Computed values

gaseous InMe3(thf), name: trimethyl(tetrahydrofuran)indium / r2SCAN-D4//ωB97X-D3(BJ) (remark: not checked against measurements; the ion is at best metastable; a dipole-bound anion wouldn't show in this basis) / EA (adiabatic, anion made up of loosely associated fragments) 0.01 eV
thermal ALD of Ir on Ir(111) from Ir(C2H4)2(acac), then AlH3(N(CH3)3), doses: 10 Pa for 2 s then 100 Pa for 10 s, with 5 s purges, acac: acetylacetonate / a mean-field microkinetic model on RPBE//rev-vdW-DF2 (worse than guessing on published processes) (remark: this model missed its lab check; the model has no sink for the precursor's carbon, so any that stays limits growth; the cycles deposit an excess of the co-reactant's metal, with solid IrAl favoured; the co-reactant alone keeps depositing its own metal) / net number of Ir atoms deposited per unit area per cycle at 200 °C 0.00 atoms/nm² / net number of Ir atoms deposited per unit area per cycle at 300 °C 0.00 atoms/nm² / net number of Ir atoms deposited per unit area per cycle at 400 °C 0.00 atoms/nm²